| Formula | Symmetry | System | Functional | Remark | Result |
|---|---|---|---|---|---|
| LiRhAl₂ | Fm3̄m | - | r2SCAN | - | formation energy -0.74 eV per atom |
| Nb₂CI₂ | P3̄m1 | - | r2SCAN+D4 | - | shear modulus 27 GPa; Young's modulus 68 GPa |
| Y3NTe3 | P21/c | - | r2SCAN+rVV10 | - | formation energy -1.79 eV per atom |
| Cr3SbO6 | P2/c | - | r2SCAN+U | - | formation energy -2.13 eV per atom |
| K₁₅Ga₇Al₈O₂₈(NH₂)F₃ | P1 | - | HSE06 | - | formation energy -2.27 eV per atom |
| Ba₆Sr₄V₆O₂₅ | P3 | - | r2SCAN | - | volume 16.8 Å³ per atom |
| Be₂SbI | Pna2₁ | - | r2SCAN | - | bulk modulus 39 GPa |
| SrCaHf₂O₆ | Pmc2₁ | F atom occupying an O lattice site | the study of a defect in HSE06 (with r2SCAN+rVV10's lattice and size correction) | - | dopant donor level below the conduction-band bottom, by HSE06 0.08 eV; defect's acceptor level by HSE06, above the valence-band top 5.95 eV; defect's deepest level by HSE06, from the nearer band edge 0.08 eV |
| CaO2 | C2/c | - | HSE06 | - | calculated band gap 5.20 eV |
| BiGa₂AsO₆ | R3 | - | r2SCAN | - | shear modulus 25 GPa; Young's modulus 62 GPa |
| CoNi2Al3Si4 | I4/mmm | - | r2SCAN | - | magnetic moment 0.00 μB per atom |
| BiRhO₃ | Cmcm | - | the Wannier-Mott model (on r2SCAN's masses and permittivity) | by the Wannier-Mott model | calculated binding energy of the exciton that the optical gap counts 0.10 eV |
| BaMn(PO₄)₂ | C2/m | - | r2SCAN+U | - | shear modulus 52 GPa; Young's modulus 127 GPa |
| NaBaSr2GaSbAsTe2 | P21/c | - | HSE06 | - | calculated band gap 1.65 eV |
| CsK₃Mg₄F₁₂ | Cmcm | - | r2SCAN+rVV10 | - | mean surface energy of the equilibrium shape 0.35 J/m²; share of the equilibrium shape on its main form of face 63 %; flatness of the equilibrium shape 3.43; elongation of the equilibrium shape 1.02; sphericity of the equilibrium shape 0.67; formation energy of a 5 nm particle -3.539 eV per atom |
| CoOs₄Ir₄Au | P3̄m1 | - | r2SCAN | - | volume 14.2 Å³ per atom |
| Li₁₈Cd₁₁In₂Sn₉S₃₉ | P1 | - | HSE06 | - | calculated least direct gap 2.20 eV; calculated band gap with spin-orbit coupling 2.20 eV |
| RhTc₂O₆ | P3̄1m | - | r2SCAN | - | energy above competing phases 47 meV/atom; states at Fermi level 0.41 per eV per atom |
| ZnSe₂O₅ | Pbcn | - | r2SCAN+rVV10 | - | density 4.77 g/cm³; energy above competing phases -11 meV/atom; cohesive energy 3.73 eV/atom |
| B₃S₄F | P3₁21 | - | r2SCAN | - | magnetic moment 0.00 μB per atom |
| BaAl₂O(BO₃)₂(101̄4) slab | R32 | - | r2SCAN | - | surface energy 0.84 J/m² |
| Li₃LaN₂ | Pmc2₁ | - | r2SCAN | - | magnetic moment 0.00 μB per atom |
| Hg₂SiO₄ | Fddd | - | r2SCAN | - | magnetic moment 0.00 μB per atom |
| Al₃As₅O₁₂ | R3 | N atom occupying an O lattice site | the study of a defect (r2SCAN, against HSE06's band edges) | - | defect's formation energy in mid-gap, under the growth that favours it 1.53 eV |